{"compound": "Cu6AgGa", "space_group": "P-6m2", "method": "r²SCAN", "number of 3d electrons per copper atom in filled states": 9.8, "centre of gravity of the occupied Cu 3d states with respect to the Fermi energy [eV]": -3.04, "number of 4d electrons per silver atom in filled states": 9.8, "centre of gravity of the occupied Ag 4d states with respect to the Fermi energy [eV]": -5.45, "number of 4s electrons per gallium atom in filled states": 1.4, "centre of gravity of the occupied Ga 4s states with respect to the Fermi energy [eV]": -7.01}